* AuCu2In (P4/mmm): LDA lowest zone-center optical phonon frequency (negative if imaginary) 80.04 cm⁻¹
* ZnMgLi₂Sb₂ (#115): BLYP bulk modulus B0 36 GPa
* Bi₂CaS₂O₂ (#8): LDA hole effective mass (harmonic mean over directions) 0.962 mₑ, ω_max(Γ) of the simulation cell 397.5 cm⁻¹
* Li2SrTiO4 (I-42m): PBEsol+D3(BJ) bulk modulus B0 93 GPa
* IrNaRb₂Cl₆ (#87): SCAN0 cell volume per atom 25.6 Å³/atom
* IrHf (#51): AM05 cell volume per atom 16.9 Å³/atom
* Ga₃AgAs₂Te₂ (#115): r2SCAN computed lowest direct band-gap energy E_dir 0.266 eV
* ZnAsS3 (C2/m): r2SCAN+D3(BJ) cell volume per atom 20.7 Å³/atom
* Sc₂CAs (#194): rev-vdW-DF2 E_f -0.95 eV per atom
* HgZnSe₂ (#8): SOGGA11 computed band gap 0.80 eV
* PbCdF₆ (#148), (0001) biaxial strain, ε∥ = +3%, ε⊥ = 0: OFR2 strain-induced change in total energy 1.940 meV atom⁻¹, mean biaxial stress (tension positive) 1.031 GPa
* AlIn₂AgF₆ (#225): HSE06+BSE exciton binding energy (lowest direct state) 1.293 eV, E_opt (first bright exciton) 3.473 eV, index of refraction n at a wavelength of 589 nm accounting for electron-hole attraction 2.120
* Cs4Ag2PAs (Amm2): PET-MAD-S 1.6 (machine-learned potential) bulk modulus B0 18 GPa
* Ga₂AsSb (#8), uniaxially strained by +3% along [100], zero transverse strain: LDA computed band gap 0.00 eV [observed: unstrained GaAs0.5Sb0.5 (alloy, F-43m): band gap = 0.81 eV]
* CuPd2Sn (Fm-3m): HISS+SOC (remark: without LO-TO splitting) top zone-centre optical mode 181 cm⁻¹
* GaInCa₂N₂ (#99), pressure: 9 GPa: HSE06 computed band gap 0.00 eV